Relaxed structures from a DFT study of N on O's site near the interface of amorphous Al2O3 on amorphous InGa3Zn2O8

They can include metastable forms and reference structures, such as a clean host or a free molecule. Learned potentials proposed many of the starting structures, and made any amorphous part.

A periodic cell (Al52Ga30In10NO157Zn20, charge +4, net moment 1 μB), relaxed in HSE06:
270
Lattice="11 0 0 0 11 0 0 0 25.3497" pbc="T T T"
Ga 8.29 3.836 0.069
O 7.857 9.375 0.207
O 0.291 9.91 0.287
In 2.559 3.89 0.386
Zn 7.205 0.213 0.536
O 5.606 7.172 0.629
Zn 3.63 0.675 0.653
Ga 5.559 5.239 0.934
Ga 3.484 7.329 0.948
Ga 9.576 9.112 0.937
O 8.943 5.412 1.148
O 3.706 5.453 1.106
O 5.848 3.187 1.167
O 1.558 7.741 1.179
In 0.075 6.224 1.286
Zn 0.035 2.91 1.643
O 9.098 3.221 1.608
O 0.3 1.028 1.706
O 2.988 2.295 1.661
O 3.3 10.148 1.75
Zn 1.467 9.678 1.889
O 6.23 0.338 2.2
O 8.981 10.492 2.197
O 9.858 7.751 2.312
O 0.779 4.507 2.351
Ga 6.011 2.09 2.595
O 3.957 7.812 2.712
O 6.015 5.508 2.759
Zn 8.308 6.426 2.846
O 7.235 8.011 3.031
Ga 10.301 0.373 3.106
Ga 5.619 7.282 3.297
Ga 2.809 2.008 3.445
Zn 8.674 3.654 3.404
Ga 3.865 9.921 3.457
In 7.291 10.005 3.458
O 0.367 9.827 3.579
O 4.635 2.548 3.832
O 7.28 2.402 3.895
Zn 4.754 4.595 3.865
O 0.901 6.726 3.866
Ga 10.67 8.087 3.967
Ga 1.259 4.826 4.094
O 2.842 0.361 4.161
O 9.963 1.825 4.241
Zn 2.764 7.14 4.171
O 8.677 5.266 4.354
O 5.425 9.767 4.405
O 1.741 2.951 4.567
O 3.094 5.234 4.657
O 2.94 8.892 4.946
O 8.544 10.652 5.046
O 5.191 7.188 5.118
Zn 1.577 10.29 5.112
Ga 8.273 1.488 5.188
Ga 5.411 2.463 5.546
O 5.854 4.249 5.595
O 9.971 8.001 5.635
Zn 10.671 2.881 5.832
O 0.489 4.668 5.818
Ga 4.573 8.783 5.903
O 6.608 1.218 6.164
In 7.71 5.022 6.213
Zn 4.684 5.859 6.365
O 8.743 2.816 6.467
In 2.373 3.812 6.514
Zn 10.673 6.296 6.559
O 3.972 2.386 6.704
O 0.519 10.239 6.697
In 9.052 9.535 6.759
O 4.439 10.379 6.941
O 7.03 9.164 7.255
Ga 6.201 10.779 7.26
O 0.866 2.408 7.469
O 9.132 5.67 7.487
O 1.241 6.998 7.487
O 6.223 5.967 7.62
Zn 1.475 0.56 7.683
O 3.571 5.019 7.717
O 4.131 7.944 7.667
Ga 0.763 8.685 7.786
O 8.751 0.234 8.346
In 7.941 2.182 8.346
Ga 4.347 1.843 8.402
O 10.027 8.75 8.484
Ga 3.731 9.646 8.556
O 6.033 1.059 8.68
Zn 2.778 6.619 8.679
In 6.09 7.749 8.731
O 3.048 0.669 8.849
Ga 5.334 4.767 8.863
O 1.946 9.438 8.924
O 7.027 3.916 8.982
Ga 0.27 2.648 9.23
Zn 8.687 5.019 9.202
O 9.52 3.078 9.605
O 4.421 3.224 9.599
O 5.246 9.488 9.614
O 0.134 0.858 9.909
O 1.479 3.899 9.865
O 4.722 6.208 9.92
Ga 9.378 7.837 9.92
O 7.652 7.3 10
Ga 9.489 10.904 10.012
Zn 1.837 10.982 10.335
Zn 5.945 0.068 10.363
O 9.835 6.128 10.496
O 1.917 6.87 10.606
Ga 3.016 3.318 10.752
O 8.091 0.743 11.109
O 9.731 9.361 11.057
In 0.613 5.376 11.216
O 2.841 9.778 11.384
O 2.498 1.726 11.517
In 9.216 2.573 11.724
Zn 7.919 6.119 11.697
Ga 4.441 6.231 11.733
Ga 2.109 8.219 11.856
O 3.582 4.545 12.043
O 5.428 0.679 12.089
O 10.984 3.572 12.155
O 8.031 4.234 12.234
O 6.105 6.691 12.359
Zn 3.674 0.088 12.527
Ga 7.098 0.592 12.783
Ga 1.163 1.571 12.809
O 3.5 7.422 12.848
O 10.402 1.109 12.925
Ga 9.839 8.993 12.903
O 8.544 7.656 13.021
O 0.603 8.323 13.067
O 0.636 5.69 13.363
Ga 6.774 8.009 13.423
O 2.042 0.135 13.579
O 8.061 1.884 13.714
O 6.975 9.933 13.693
Zn 3.357 3.931 13.781
Al 7.905 3.905 13.943
Al 0.178 4.1 13.918
O 1.556 2.907 14.024
O 5.952 3.344 14.038
Al 0.628 7.097 14.376
O 9.647 9.991 14.483
O 9.558 3.874 14.611
Al 3.742 7.516 14.623
Ga 9.622 0.989 14.67
N 5.506 2.429 14.748
O 7.467 5.478 14.8
O 4.146 5.717 14.959
O 5.74 7.602 14.962
O 3.459 9.306 15.036
Al 2.122 10.544 15.192
O 2.103 6.959 15.292
Al 7.426 10.018 15.414
O 10.247 7.34 15.464
Al 5.842 5.819 15.552
O 3.185 3.594 15.715
O 0.805 4.395 15.834
O 10.708 1.968 15.925
Al 1.534 2.595 15.896
Al 2.485 5.314 15.927
Al 8.608 6.585 15.861
O 8.32 0.366 16.031
O 8.143 8.467 16.032
O 0.775 9.732 16.033
O 2.411 1.057 16.067
Al 10.079 9.063 16.066
Al 4.675 3.056 16.433
Al 9.9 3.614 16.422
O 5.928 9.831 16.354
Al 4.241 9.486 16.612
O 5.785 4.359 16.674
O 8.116 2.899 16.923
O 9.08 5.202 16.908
Al 6.361 8.166 16.933
O 6.956 6.47 17.048
O 4.434 7.802 17.174
Al 7.426 4.479 17.375
Al 8.051 1.252 17.544
O 3.047 10.25 17.545
O 2.736 5.45 17.645
O 4.453 1.98 17.709
O 1.682 2.68 17.812
Al 1.308 9.688 17.766
Al 2.817 1.066 17.946
O 10.333 9.173 18.044
O 10.395 3.505 18.204
Al 3.116 7.112 18.209
O 1.599 8.023 18.212
O 6.646 0.597 18.369
Al 1.407 4.424 18.427
O 9.501 0.886 18.507
O 0.283 5.764 18.542
O 6.958 8.546 18.543
O 1.073 0.287 18.553
Al 0.051 1.876 18.555
Al 9.633 5.102 18.942
Al 10.954 7.464 18.938
Al 7.454 6.881 19.023
O 9.191 6.927 19.032
O 7.656 4.883 19.076
Al 5.29 1.541 19.262
Al 9.608 10.305 19.332
Al 6.513 10.074 19.511
O 3.553 0.93 19.677
O 4.837 9.399 19.658
O 3.641 6.845 19.836
O 6.127 2.948 20.11
O 2.045 4.32 20.118
O 6.119 6.485 20.118
O 0.627 1.953 20.248
O 8.144 10.125 20.232
Al 1.123 0.203 20.473
Al 6.273 4.733 20.532
O 2.194 9.765 20.549
O 5.902 0.506 20.684
O 9.95 4.756 20.66
O 0.363 7.509 20.652
Al 5.063 7.885 20.664
Al 3.861 10.444 20.702
O 10.597 10.351 20.748
Al 3.109 5.555 20.889
Al 1.439 3.081 21.264
O 4.52 4.603 21.391
Al 6.745 1.886 21.474
Al 1.857 8.198 21.543
O 6.413 8.716 21.54
Al 0.208 5.866 21.554
O 3.723 8.337 21.872
Al 7.798 9.634 21.902
O 8.409 2.382 21.972
O 7.331 4.902 22.011
O 1.962 6.319 21.971
Al 9.026 4.268 22.122
O 2.806 2.474 22.245
O 1.141 0.432 22.259
O 0.559 4.051 22.401
O 4.03 10.984 22.476
Al 4.265 3.38 22.64
Al 10.77 10.207 22.58
O 9.257 9.08 22.72
O 5.759 2.454 22.842
O 9.916 6.071 22.754
O 7.287 0.123 22.895
Al 2.596 0.858 23.042
O 0.939 8.859 23.038
O 5.129 6.48 23.278
Al 6.676 5.811 23.39
Al 5.521 10.829 23.442
Al 8.597 1.39 23.457
Al 9.376 7.499 23.549
Al 4.303 7.97 23.469
O 10.089 0.505 23.857
O 9.372 3.811 23.906
O 7.7 7.121 24.023
Al 0.129 4.014 24.073
O 5.498 9.18 24.104
O 4.134 3.451 24.401
O 2.982 8.038 24.622
O 2.191 0.57 24.692
Al 5.78 2.614 24.74
O 6.674 4.615 24.769
Al 1.149 8.414 24.781
O 5.308 0.83 24.912
O 7.657 1.988 24.876
O 0.608 2.619 25.047
O 0.999 5.18 25.039
O 10.359 7.707 25.014
Al 6.666 8.196 25.017
Al 0.468 0.764 25.204

A periodic cell (Al104Ga60In20NO315Zn40, charge +5), relaxed in HSE06:
540
Lattice="11 11 0 -11 11 0 0 0 25.3497" pbc="T T T"
Ga -2.641 3.926 0.195
O -3.11 9.371 0.178
O 7.876 9.389 0.216
O 0.303 9.895 0.299
Ga -2.665 15.087 0.327
O 0.279 20.906 0.294
In 2.533 3.896 0.398
O -5.473 7.14 0.392
In 2.566 14.87 0.438
O 5.545 7.201 0.533
Zn -3.475 11.281 0.633
Zn -7.405 11.663 0.633
Zn 7.531 11.331 0.7
Zn 3.611 11.655 0.685
Ga -1.403 9.083 0.908
Ga 5.553 16.241 0.909
Ga -5.469 16.274 0.919
Ga -1.416 20.115 0.942
Ga 3.449 7.336 0.955
Ga 3.421 18.305 1.001
O -2.073 5.502 1.07
O 3.682 5.466 1.126
O 1.524 7.694 1.132
In -0.034 6.18 1.177
O -5.112 14.219 1.177
O 5.831 14.222 1.19
O 3.695 16.444 1.154
O -2.031 16.597 1.157
O 1.522 18.744 1.227
In 0.014 17.231 1.302
O -1.989 2.875 1.585
Zn -0.054 2.878 1.638
O -7.982 13.293 1.642
O -1.992 13.901 1.562
O 0.376 0.994 1.746
O 2.988 13.276 1.691
Zn -0.041 13.894 1.68
O -7.733 10.145 1.755
O 3.269 10.11 1.759
O 0.365 12.014 1.757
Zn 1.447 9.602 1.91
Zn -9.579 9.729 1.925
O -2.009 10.53 2.133
O 8.97 10.579 2.147
O -4.699 11.367 2.161
O 6.258 11.376 2.183
O 0.763 4.491 2.287
O -1.123 7.779 2.281
O 0.734 15.498 2.377
O -1.132 18.852 2.357
Ga -4.934 13.107 2.59
Ga 6.031 13.119 2.613
O -4.999 5.563 2.726
Zn -2.718 6.394 2.709
O -7.017 7.815 2.715
O 3.927 7.804 2.736
O -5.019 16.566 2.753
Zn -2.706 17.487 2.759
O -3.77 8.02 2.944
O 7.205 8.046 3.042
Ga -0.69 11.361 3.115
Ga 10.283 11.421 3.134
Zn -2.307 3.658 3.27
Zn -2.258 14.643 3.266
Ga -5.363 7.31 3.36
Ga 5.594 7.326 3.361
In -3.701 10.001 3.428
Ga -8.178 13.005 3.419
Ga -7.146 9.918 3.45
Ga 3.826 9.908 3.473
In 7.261 10.044 3.465
Ga 2.805 13.017 3.477
O 0.361 9.813 3.589
O 0.349 20.872 3.637
O -6.341 13.563 3.812
O 4.627 13.564 3.841
Zn -6.271 15.599 3.818
Zn 4.754 15.608 3.832
O 0.919 6.725 3.869
Ga -0.336 8.059 3.94
O -3.712 13.474 3.927
O 7.271 13.461 3.927
O 0.883 17.754 3.925
Ga 1.244 4.824 4.034
Ga -0.336 19.127 4.014
Ga 1.251 15.84 4.11
O -8.131 11.372 4.175
O 2.828 11.362 4.17
O -2.249 16.252 4.221
Zn 2.761 18.151 4.174
O -1.027 1.851 4.3
O -2.33 5.248 4.271
Zn 2.761 7.147 4.256
O -1.011 12.814 4.257
O -5.566 9.729 4.353
O 5.395 9.757 4.393
O 1.764 2.974 4.517
O 3.096 5.229 4.65
O 1.738 13.958 4.608
O 3.089 16.253 4.612
O -8.048 8.901 4.949
O 2.925 8.914 5
O -2.426 10.657 4.987
O 8.566 10.683 4.975
Zn -9.4 10.315 5.147
Zn 1.555 10.322 5.137
O -5.785 7.196 5.159
O 5.161 7.24 5.178
Ga -2.715 12.495 5.169
Ga 8.262 12.529 5.216
Ga -5.548 13.481 5.519
O -1.05 7.998 5.593
Ga 5.419 13.484 5.553
O -5.108 15.288 5.582
O 5.852 15.28 5.568
O -1.042 19.029 5.694
O 0.495 4.69 5.78
Zn -0.286 13.866 5.833
O 0.489 15.689 5.835
Zn -0.38 2.946 5.88
Ga -6.406 8.805 5.907
Ga 4.561 8.852 5.964
In -3.171 15.904 6.028
O -4.378 12.203 6.117
O 6.582 12.188 6.1
In -3.245 4.979 6.154
In 2.403 3.853 6.447
Zn 4.803 5.851 6.384
Zn 4.719 16.828 6.382
O -2.305 2.863 6.519
Zn -0.309 6.332 6.535
O -2.255 13.831 6.453
In 2.365 14.815 6.566
Zn -0.328 17.308 6.581
In -1.922 9.548 6.724
In 9.052 9.601 6.733
O 0.484 10.277 6.702
O 4.001 13.441 6.742
O -6.981 13.455 6.688
O 0.534 21.232 6.732
O -6.515 10.412 6.911
O 4.481 10.439 6.984
O -3.947 9.18 7.202
O 7.036 9.203 7.267
Ga -4.753 10.809 7.294
Ga 6.247 10.845 7.33
O 0.913 2.479 7.443
O -1.86 5.696 7.439
O 1.293 7.047 7.406
O -1.887 16.59 7.416
O 0.844 13.454 7.511
O -4.753 5.943 7.638
O 1.108 18.034 7.649
O 3.591 5.074 7.694
O -6.87 7.983 7.663
Zn -9.604 11.601 7.742
O 3.528 16.085 7.71
O -4.749 17.021 7.73
O 4.126 8.051 7.772
Ga 0.802 8.719 7.774
Zn 1.365 11.572 7.825
Ga 0.734 19.749 7.901
O 8.845 11.28 8.073
O -2.298 11.279 8.349
O -0.948 8.729 8.409
Ga -6.646 12.872 8.383
Ga 4.382 12.885 8.443
In -3.041 13.288 8.38
Ga -7.24 9.706 8.535
In 8.005 13.189 8.517
Ga 3.776 9.801 8.65
Zn 2.774 6.675 8.677
In -4.89 7.772 8.694
O -4.947 12.131 8.66
O 6.072 12.141 8.704
Zn 2.79 17.675 8.666
O -0.971 19.988 8.732
In 6.028 7.882 8.779
O -7.934 11.681 8.806
O 1.957 9.51 8.917
O 3.071 11.716 8.878
Ga -5.779 15.795 8.881
Ga 5.408 15.796 8.943
Zn -2.993 16.54 8.935
O -9.004 9.441 8.978
O -3.919 3.955 9.12
O -4.088 14.931 9.063
Ga 0.336 2.7 9.21
Zn -2.26 5.057 9.176
Ga 0.237 13.712 9.288
O -5.68 9.565 9.53
O -1.362 3.201 9.594
O -6.641 14.234 9.599
O 4.402 14.291 9.615
O 0.215 0.828 9.72
O 5.351 9.691 9.687
O -1.522 13.97 9.701
Ga 9.563 10.834 9.782
O 0.186 11.849 9.793
O -3.306 18.261 9.824
O 1.523 3.929 9.913
O -6.198 6.28 9.925
Ga -1.598 7.91 9.884
O 1.475 14.953 9.882
O 4.674 6.241 9.961
O -3.332 7.414 9.985
Ga -1.525 11.041 10.016
Ga -1.644 18.926 10.114
Zn -9.086 11.037 10.349
Zn -4.938 11.102 10.346
O -1.147 6.202 10.449
Zn 1.87 11.029 10.386
O 1.817 6.872 10.528
Zn 6.28 11.219 10.559
O 8.218 11.962 10.563
O 2.029 17.92 10.591
Ga 3.037 3.336 10.831
Ga 3.005 14.361 10.804
O -1.195 17.369 10.947
O -1.235 9.458 10.979
In 0.552 5.353 11.209
O -2.938 11.773 11.168
In 0.644 16.48 11.18
O -1.492 20.422 11.239
O -8.077 9.837 11.393
O 2.872 9.752 11.375
O 2.442 12.737 11.501
Zn -3.098 6.221 11.635
O -8.525 12.737 11.551
In -1.818 2.518 11.704
Ga 4.45 17.321 11.726
Ga 4.56 6.21 11.784
Ga 2.1 8.183 11.77
In -1.89 13.708 11.803
Ga 2.183 19.278 11.838
O 3.607 15.63 12.019
Zn -2.933 17.026 12.046
O -2.77 4.368 12.143
O 3.713 4.509 12.113
O -5.548 11.656 12.051
O 5.341 11.955 12.113
O -0.113 14.718 12.096
O 0.051 3.481 12.193
O 6.223 6.813 12.28
O -4.884 6.782 12.384
Zn 3.717 11.047 12.52
Zn -7.309 11.153 12.563
O -3.145 15.188 12.608
Ga 1.122 1.605 12.842
O 3.42 7.314 12.808
Ga -1.16 9.102 12.808
O -0.642 1.111 12.916
O -7.449 7.51 12.902
O -2.445 7.778 12.94
O 0.561 8.318 12.944
Ga -3.933 11.634 12.859
O -0.602 12.147 12.854
Ga 1.198 12.504 12.864
O 0.663 19.326 12.996
Ga -1.173 19.917 13.022
O 0.998 16.69 13.291
O 0.566 5.67 13.367
Ga 6.178 12.84 13.443
Ga -4.18 8.069 13.481
O -2.473 18.491 13.515
Ga 6.646 8.055 13.583
O 2.087 11.072 13.618
O -8.97 11.16 13.606
O 8.023 13.024 13.622
Al -3.148 4.065 13.823
O 6.601 9.852 13.784
O -4.041 10.006 13.826
O -2.951 12.913 13.81
O 6.008 14.648 13.771
Zn 4.082 15.097 13.765
Al 0.325 15.166 13.782
Zn 3.435 3.941 13.88
Al 0.148 4.066 13.924
O 1.499 13.865 14.006
O 1.616 2.901 14.136
Al 0.466 7.146 14.26
O -6.126 12.836 14.315
Al 0.895 18.098 14.286
O -1.245 10.005 14.422
Al -2.98 14.832 14.372
O 9.817 9.993 14.509
O -1.262 15.338 14.548
O -1.479 3.924 14.625
Al 3.587 7.472 14.566
Ga 9.404 11.861 14.561
Ga -1.316 11.969 14.617
O -3.448 5.646 14.724
Al -7.15 7.579 14.697
O 5.408 7.418 14.843
O -5.22 7.657 15.022
O 4.264 16.741 14.963
O 3.763 5.522 15.111
O 3.458 9.232 15.075
O -7.495 9.379 15.136
O 5.513 12.269 15.142
Al -8.901 10.52 15.204
O -3.694 16.385 15.171
O 1.891 7.092 15.262
Al 2.167 10.494 15.257
Al 6.478 10.727 15.276
O 2.265 17.953 15.335
O -0.48 18.325 15.303
Al -2.139 17.59 15.408
Al -5.064 5.708 15.511
O -0.817 7.334 15.465
N -6.352 12.964 15.475
Al -3.644 10.108 15.564
O 3.373 14.48 15.566
O -7.083 14.056 15.679
O 0.854 4.326 15.848
O -0.32 13.091 15.816
Al 1.604 13.618 15.82
O -0.45 1.9 15.868
Al 1.303 2.406 15.923
Al 2.153 5.511 15.937
Al -2.412 6.574 15.917
O 8.035 11.315 15.903
O 0.968 15.418 15.866
Al 2.667 16.253 15.897
Al -0.96 9.088 16.033
O -2.557 11.38 16.004
Al -0.821 19.976 16.023
Al 5.432 6.167 16.104
O -2.875 8.513 16.071
O 0.755 9.71 16.051
O -8.666 12 16.144
O 2.377 12.032 16.109
O -2.511 19.278 16.106
O 0.856 20.657 16.11
Al 4.842 13.66 16.191
O -2.846 14.206 16.235
Al -0.909 14.893 16.306
Al -1.286 3.485 16.398
O 5.879 9.6 16.51
O -5.082 9.881 16.55
O 5.872 15.123 16.477
Al 4.207 9.131 16.7
Al -6.787 9.543 16.755
O -1.815 16.442 16.843
O -1.996 5.111 16.925
Al -4.704 8.11 16.905
O -4.114 6.379 17.034
O 4.129 7.378 17.04
O 8.101 13.775 17.006
O -5.432 15.621 17.05
Al 7.098 8.469 17.071
Al -3.559 15.76 17.054
O -6.578 7.814 17.181
Al -2.672 12.664 17.253
O -4.245 17.738 17.275
Al -3.645 4.336 17.398
Al -6.881 14.765 17.381
O 3.036 10.104 17.503
Al 7.951 12.092 17.503
O 2.766 5.098 17.613
O 2.906 16.424 17.641
O 4.414 12.958 17.714
O 1.623 2.648 17.754
Al 1.28 9.614 17.775
O -7.922 10.309 17.765
O 1.62 13.729 17.796
Al 2.823 11.98 17.924
O -4.204 12.571 17.892
Al 1.307 20.625 17.867
O -0.689 9.139 18.065
Al -8.326 12.095 18.138
O -0.924 14.404 18.071
O -0.599 20.068 18.132
O -0.637 3.433 18.187
O 1.54 7.903 18.2
O 1.655 18.935 18.232
Al 2.987 6.925 18.291
O -6.821 13.31 18.286
Al 3.204 18.098 18.31
O 6.572 11.499 18.394
O 9.39 11.715 18.434
O -1.455 11.906 18.362
Al 1.167 4.229 18.497
O 0.251 5.715 18.476
O -4.114 8.393 18.541
O -10.081 11.265 18.484
O 1.095 11.26 18.503
Al 0.043 12.918 18.474
Al 1.64 15.446 18.453
O 0.344 16.619 18.549
Al -0.15 1.737 18.606
O 7.33 8.682 18.752
Al -1.448 5.055 18.909
Al -0.142 7.429 18.929
O -3.344 15.847 18.906
Al -1.386 16.039 18.878
Al -0.01 18.371 18.921
Al -3.642 6.745 19.019
O -1.884 6.856 18.982
Al -3.503 17.83 19.031
O -3.396 4.792 19.074
Al -5.333 12.728 19.11
O -1.759 17.841 19.113
Al -1.497 10.371 19.244
Al 5.24 12.465 19.255
Al 9.566 10.183 19.386
O 4.829 9.253 19.598
O -6.399 8.98 19.712
Al -4.715 9.617 19.701
Al 6.521 10.012 19.722
O 3.509 11.818 19.656
O 3.643 6.675 19.839
O -5.54 11.224 19.962
O -8.153 11.891 19.952
O 3.557 17.65 19.956
O 1.972 4.226 20.123
O -4.941 6.351 20.146
O -3.012 10.219 20.077
O 6.106 13.845 20.138
O 0.417 1.952 20.245
O 6.187 6.444 20.169
O 0.564 12.918 20.185
O 2.044 15.193 20.184
O 8.16 10.367 20.413
Al -9.801 11.187 20.43
Al 1.074 11.163 20.391
O -4.642 13.833 20.353
O -8.882 9.608 20.513
O 2.126 9.688 20.496
Al -7.216 10.419 20.491
Al -4.605 15.675 20.548
O -1.094 4.733 20.622
O 0.316 7.44 20.631
Al 6.215 15.614 20.589
O -1.04 15.742 20.62
Al 5.083 7.792 20.699
Al 3.835 10.322 20.684
O -0.504 10.374 20.689
O 5.783 11.429 20.71
O 0.367 18.444 20.656
O -0.367 21.316 20.739
Al 3.077 5.427 20.922
Al -6.057 7.627 20.903
Al 3.043 16.408 21.021
Al 1.392 2.936 21.282
O -4.565 8.72 21.341
Al 1.331 13.98 21.297
O -6.466 15.514 21.348
O 6.442 8.796 21.415
Al 0.17 5.798 21.547
Al 1.8 8.155 21.528
Al 6.733 12.756 21.503
O 4.491 15.484 21.46
Al 0.146 16.869 21.504
Al 1.823 19.158 21.569
O 3.701 8.324 21.83
Al -3.235 9.738 21.791
Al -4.058 12.911 21.773
O -3.675 4.835 22.016
O 1.932 6.268 21.953
O -7.407 8.229 22.009
Al 7.805 9.679 21.991
O 8.388 13.357 21.962
O -3.576 15.884 22.041
Al -1.99 4.189 22.11
O -2.399 13.435 22.112
Al -1.839 15.271 22.149
O 1.851 17.145 22.063
O 1.105 11.417 22.184
O -9.873 11.464 22.229
O -6.973 10.965 22.34
O 2.72 13.443 22.311
O -8.215 13.504 22.339
O 0.478 3.979 22.365
O 0.305 14.823 22.433
Al -0.276 10.252 22.546
O 3.974 10.921 22.471
O -4.03 11.211 22.488
Al -0.219 21.223 22.552
O -1.117 6.068 22.729
O -1.817 9.174 22.688
Al 4.231 14.266 22.687
Al -6.729 14.385 22.692
O -1.732 20.067 22.737
O -1.091 16.993 22.799
O -5.77 6.599 22.904
O 7.243 11.163 22.909
O 5.719 13.346 22.855
O -5.199 13.556 22.925
O 0.889 8.867 22.997
Al -8.386 11.814 22.991
Al 2.549 11.789 23.03
O 5.178 6.526 23.093
O 0.918 19.85 23.054
Al -4.31 5.804 23.36
Al 4.309 7.98 23.448
Al -5.572 10.849 23.408
Al -4.293 16.821 23.381
Al -1.646 7.532 23.483
Al 5.471 10.898 23.485
Al 8.604 12.452 23.493
Al -6.702 7.933 23.554
Al -1.612 18.484 23.561
Al -2.007 12.9 23.76
O -1.651 3.733 23.92
O -3.318 7.16 23.939
O 10.079 11.514 23.866
O -0.831 11.591 23.942
O -5.479 9.19 24.029
O 5.514 9.198 24.039
O -3.312 18.177 23.977
Al 0.113 3.943 24.057
O -1.609 14.704 24.113
Al 0.172 15.002 24.146
O -6.834 14.544 24.446
O 4.146 14.488 24.424
O 2.973 8.033 24.586
O -8.822 11.506 24.644
O 2.182 11.51 24.683
O 2.964 18.997 24.674
O -4.328 4.631 24.755
Al 1.135 8.413 24.752
O -5.833 11.862 24.838
O -3.393 12.864 24.838
Al -5.2 13.577 24.784
Al 5.791 13.595 24.78
O -4.267 15.701 24.819
Al 1.133 19.413 24.802
O -0.647 7.738 24.934
O 5.194 11.87 24.929
O 7.606 12.966 24.881
O 0.982 5.152 24.967
Al -4.311 8.228 24.972
Al 6.67 8.246 25.008
O -0.627 18.702 25.011
O 0.621 2.588 25.061
O 0.678 13.618 25.115
O 1.027 16.192 25.058
Al 0.481 0.747 25.207
Al 0.521 11.744 25.282
